Compound; Space group; Theory; Remark; E_form [eV per atom]
Au2Ga2SSe3; P3m1; PBE+D3(BJ); -; -0.11
ZrHf3O8; C222; MACE-MPA-0 (machine-learned potential); -; -3.67
CdZnIn4O8; F-43m; r2SCAN meta-GGA; -; -1.74
Zr3SiO8; P-4m2; PW91; doubtful: it includes the strain energy of another functional's geometry; -3.10
CoPdGeSi; Pmn2_1; TPSS; doubtful: it includes the strain energy of another functional's geometry; -0.39
NaMnIrO4; P4_322; PBE+U; -; -1.59
PbSi3C2Ge2; Pm; SevenNet-l3i5 (machine-learned potential); doubtful: it relaxed to a cell whose proportions differ from the given one's by over 8%; 0.35
Zr4NbN5; Immm; DFT (PBE); doubtful: it includes the strain energy of another functional's geometry; -1.60